{"formula": "Cr₃MoO₈", "sg": "Cmmm", "xc": "r²SCAN+U", "remark": "the magnetic order is undecided", "maximum local magnetic moment [Bohr magnetons]": 2.25, "net magnetization [T]": 0.77, "absolute DOS spin polarization at E_F [%]": 100, "ferromagnetic stabilization energy relative to the lowest competing magnetic order [meV per magnetic atom]": 3.3}
{"formula": "MnFe₂S₄", "sg": "Pmn2₁", "xc": "r²SCAN", "maximum local magnetic moment [Bohr magnetons]": 4.06, "net magnetization [T]": 0.00, "ferromagnetic stabilization energy relative to the lowest competing magnetic order [meV per magnetic atom]": -459}
{"formula": "CsKFe₂O₄", "sg": "P2₁", "xc": "r²SCAN", "maximum local magnetic moment [Bohr magnetons]": 3.49, "net magnetization [T]": 0.00, "ferromagnetic stabilization energy relative to the lowest competing magnetic order [meV per magnetic atom]": -475}
{"formula": "KFeO3", "sg": "P63/mmc", "xc": "r²SCAN+U", "maximum local magnetic moment [Bohr magnetons]": 2.65, "net magnetization [T]": 0.00, "ferromagnetic stabilization energy relative to the lowest competing magnetic order [meV per magnetic atom]": -153}
{"formula": "Mn₂RuPt", "sg": "I4/mmm", "xc": "r²SCAN", "maximum local magnetic moment [Bohr magnetons]": 3.57, "net magnetization [T]": 0.00, "absolute DOS spin polarization at E_F [%]": 0.0, "ferromagnetic stabilization energy relative to the lowest competing magnetic order [meV per magnetic atom]": -68.2}
{"formula": "A-type europium sesquioxide", "xc": "r²SCAN", "maximum local magnetic moment [Bohr magnetons]": 5.95, "net magnetization [T]": 1.95, "ferromagnetic stabilization energy relative to the lowest competing magnetic order [meV per magnetic atom]": 1}
{"formula": "layered LiVO₂", "sg": "R3̄m", "xc": "GGA-PBE", "maximum local magnetic moment [Bohr magnetons]": 1.23, "net magnetization [T]": 0.00, "absolute DOS spin polarization at E_F [%]": 0.0, "ferromagnetic stabilization energy relative to the lowest competing magnetic order [meV per magnetic atom]": -120}
{"formula": "LiOsO₃ (lithium osmate)", "sg": "Pnna", "xc": "r²SCAN", "maximum local magnetic moment [Bohr magnetons]": 1.11, "net magnetization [T]": 0.00}